Simulation summary

The reaction NH2* + BuSH → SBu* + NH3 (BuSH = butanethiol) on NH2-functionalized α-cristobalite SiO2(101) (4.9 groups nm⁻²) (cell footprint 1.63 nm²) was studied in r2SCAN+rVV10 (remark: the slab has a lower form; the surface is metastable, as it has a lower form), where its H-N distance at the transition state (a bond that the reaction forms) equals 1.05 Å, its Si-S distance at the transition state (a bond that the reaction forms) equals 3.01 Å, its S-H distance at the transition state (a bond that the reaction breaks) equals 2.12 Å, its Si-N distance at the transition state (a bond that the reaction breaks) equals 1.82 Å, its lower bound on the transition state's imaginary frequency equals 115 cm-1 and its zero-point correction to the transition-state energy (relative to the separated reactants) equals 0.13 eV.
LaAu (space group Cmcm) (r²SCAN meta-GGA geometry, axes labelled b, c, a from longest to shortest) was studied in r2SCAN+SOC + Boltzmann transport with a constant mean free path (remark: not checked against measurements), where its transverse orbital magnetoresistance Δρ/ρ (averaged over three axes, with field times mean free path at 100 T nm) equals 1.3 %, its transverse orbital magnetoresistance Δρ/ρ (averaged over three axes, with field times mean free path at 1000 T nm) equals 42 %, its longitudinal orbital magnetoresistance Δρ/ρ (averaged over three axes, with field times mean free path at 100 T nm) equals 0.50 % and its longitudinal orbital magnetoresistance Δρ/ρ (averaged over three axes, with field times mean free path at 1000 T nm) equals 14 %.